Calculated properties

| crystal | space group | system | theory | result |
|---|---|---|---|---|
| CaCu2Si2 | I4/mmm | pair: Cu Si | PET-MAD, in a cluster expansion on structures that the potential relaxed and DFT didn't | disordering temperature from a cluster expansion fitted to a machine-learning potential 2696 K; antisite fraction at 1000 K from an MLIP-based cluster expansion 0.0 %; cluster-expansion ordering energy based on a machine-learned interatomic potential 166 meV atom⁻¹ |
| MgIr2Ga intermetallic | Fm-3m, #225 | pair: Ga Mg | PET-MAD, in a cluster expansion on structures that the potential relaxed and DFT didn't | disordering temperature from a cluster expansion fitted to a machine-learning potential 386 K; complete disordering temperature (MLIP-based cluster expansion) 426 K; antisite fraction at 1000 K from an MLIP-based cluster expansion 49.8 %; cluster-expansion ordering energy based on a machine-learned interatomic potential 17 meV atom⁻¹ |